DFT results

[DFT-r2SCAN] MoDyB₄ [Pbam]: energy offset between the first and second valence bands = 0.00 eV
[DFT-r2SCAN] Pt₃Pd₂Rh [P4/mmm] (remark: metallic, and in good metals electrons carry most of the heat): Pugh's ratio B/G = 2.92, speed of sound (longitudinal) = 4.45 km s⁻¹, shear wave velocity = 2.15 km s⁻¹, mean sound speed = 2.42 km s⁻¹, Debye characteristic temperature = 293 K, minimal lattice thermal conductivity (k_min) = 0.80 W/(m K)
[DFT-r2SCAN] Cu₃P₂O₈ [P2₁/c]: convex hull distance ΔE_hull = 34 meV atom⁻¹, cohesion energy = 4.80 eV/atom, calculated density = 4.61 g cm⁻³
[DFT-r2SCAN] Zn₄KSb₃O₁₂ [R3]: modulus of rigidity = 52.3 GPa, Young's modulus of elasticity = 138 GPa, Poisson's ratio = 0.32, calculated density = 5.69 g cm⁻³, inverse volume compressibility = 127 GPa, elastic anisotropy index Aᵁ = 0.24
[DFT-r2SCAN] Mg2PtZn [Cmcm]: imaginary part of the interband dielectric function at 0.5 eV = 88, imaginary part of the interband dielectric function at 0.75 eV = 53, imaginary part of the interband dielectric function at 1 eV = 28, imaginary part of the interband dielectric function at 1.25 eV = 21, imaginary part of the interband dielectric function at 1.5 eV = 28, imaginary part of the interband dielectric function at 2 eV = 20
[DFT-r2SCAN] BaY4Si3O13 [P63]: Ba 5p electron count per atom (filled states) = 5.9, normalized first moment of the occupied Ba 5p projected density of states about the VBM = -9.98 eV, Y 4d electron count per atom (filled states) = 1.1, normalized first moment of the occupied Y 4d projected density of states about the VBM = -2.74 eV, Si 3p electron count per atom (filled states) = 0.9, normalized first moment of the occupied Si 3p projected density of states about the VBM = -4.10 eV
[r2SCAN+rVV10 shifted to the HSE06 gap] Fr2TlLaCl6 [Fm-3m]: E_onset (direct absorption, α = 10/μm) = 5.23 eV, direct optical absorption coefficient α at λ = 589 nm = 0.00 per μm, ideal solar cell efficiency for a 0.5 μm thick absorber with direct absorption only = 0.0 %
[DFT-r2SCAN] MnNb₄Si [P4/mcc]: bulk elastic modulus = 179 GPa